At the r2SCAN meta-GGA level, SbInF6 [R-3] (-2.25% biaxial strain in the (0001) plane, other dimensions held) (remark: doubtful) shows a hole mass (harmonic mean over directions) of 1.834 m_e. According to DFT (PBEsol), FeCo2B [Pnma] (+0.5% biaxial strain in the (100) plane) has a net magnetic moment of 1.11 μB/atom.